Within LDA, TaNb$_{3}$Ru$_{12}$ (Im$\bar{3}$m, No. 229) (remark: doubtful: it includes the strain energy of another functional's geometry) is found to have an E$_{mix}$ (ref. NbRu$_{3}$ and TaRu$_{3}$, both Pm$\bar{3}$m) of -0.467 meV/atom.